Calculated properties

* Mo solute at the Σ = 27 (115)[1-10] symmetrical tilt boundary in face-centred cubic Cu, number of solute atoms per unit GB area = 1.0 nm⁻²: RPBE (remark: the same calculation in r2SCAN missed its lab check; may depend on the cell's size) min. E$_{seg}$, E(most stable segregation site) − E(most stable site in bulk Cu) -0.30 eV